| compound | space group | case | functional | remark | result |
|---|---|---|---|---|---|
| monoclinic ZrO2 | P21/c | interstitial N, in its lowest form at each charge | HSE06 | not checked against measurements | relaxation volume (charge +1, Fermi level at the valence band top) 2.4 Å³; relaxation volume (charge +1, Fermi level at the conduction band bottom) 1.8 Å³; slope of the formation energy with tensile biaxial strain in the (001) plane (charge +1, Fermi level at the valence band top) -74 meV/%; slope of the formation energy with tensile strain under uniaxial stress along [100] (charge +1, Fermi level at the valence band top) 13 meV/% |
| nickel | Fm$\bar{3}$m, No. 225 | silver impurity atom on the (111) facet, stepped (557) surface, unreconstructed, close-packed {100}-faceted steps, 12.0 Å terraces, Ag spacing 7.3 Å along the step, referenced to substitutional Ag on a mid-terrace top-layer Ni site | PBEsol | not checked against measurements | site energy (in place of a step-edge Ni atom) -0.36 eV; site energy (in place of a top-layer Ni atom at the step's foot) 0.25 eV; site energy (attached to the step as an adatom, with the extra Ni atom at the bulk's energy) -0.34 eV; site energy (as an adatom on the terrace, with the extra Ni atom at the bulk's energy) 0.29 eV |
| In$_{2}$O$_{3}$ with an amorphous structure | - | O atom (bonded to 4 In; 3.25 Å from the defect) at an O vacancy (charge 0; the missing O was bonded to 3 In; nearest metals In at 1.8 Å, In at 1.8 Å, In at 2.5 Å, In at 3.4 Å and In at 3.7 Å) | r2SCAN | not checked against measurements; a learned potential made the glass; with the core hole its sign may differ | initial-state O 1s binding-energy shift (relative to its element's mean in the defect-free film) 0.14 eV; initial-state O 1s binding-energy shift (relative to the same atom without the defect) 0.04 eV |
| (2,4-dimethylpentadienyl)(ethylcyclopentadienyl)ruthenium adsorbed on Co(0001), with a full layer of H in fcc hollows | - | molecularly adsorbed at 1.19 per nm² | r2SCAN+rVV10 | not checked against measurements | adsorption energy (negative if bound) -0.97 eV |
| amorphous gallium-zinc oxide (1:5 Ga:Zn) | - | Zn atom (neighbours O at 1.94, 2.02 and 2.02 Å; nearest metal Zn at 2.73 Å; 1.82 Å from the defect) at an O vacancy (charge +1; the missing O was bonded to 1 Ga and 2 Zn; nearest metals Zn at 1.7 Å, Zn at 1.8 Å, Ga at 2.5 Å, Zn at 2.7 Å and Zn at 2.8 Å) | r2SCAN | a learned potential made the glass; this form is never the stable one in HSE06 | net s spin on the atom (in its PAW sphere) 0.044 electrons; net p spin on the atom (in its PAW sphere) 0.050 electrons; net d spin on the atom (in its PAW sphere) 0.015 electrons |
| cyclo[CH2CH2CHCHCH2CHCHCH] adsorbed on Rh(211) | - | - | rev-vdW-DF2 | - | shortest bond from adsorbate C to surface Rh 2.10 Å; longest C-C bond length within the adsorbate 1.53 Å |
| gaseous HfCl4(AsH3) | - | name: (arsine)tetrachlorohafnium | binary-encounter-Bethe (BEB) theory on Hartree-Fock orbitals with an ωB97M-V threshold | not checked against measurements; Hartree-Fock's electronic state may differ from DFT's | electron-impact ionization rate coefficient (Maxwellian electrons, kT = 2 eV) 3e-16 m³/s; electron-impact ionization rate coefficient (Maxwellian electrons, kT = 3 eV) 3.2e-15 m³/s; electron-impact ionization rate coefficient (Maxwellian electrons, kT = 5 eV) 2.4e-14 m³/s; electron-impact ionization rate coefficient (Maxwellian electrons, kT = 10 eV) 1.4e-13 m³/s |
| hydroxylated m-HfO$_{2}$($\bar{1}$11) surface (coverages in nm⁻²: terminal OH 2.3, bridging OH 2.3, H$_{2}$O 2.3) | - | band of the torsion of OH bonded to Hf (3 modes per cell), 1.3 nm² per periodic cell | rev-vdW-DF2 | not checked against measurements | infrared intensity (per cell, field normal to the surface) 0.3 km/mol |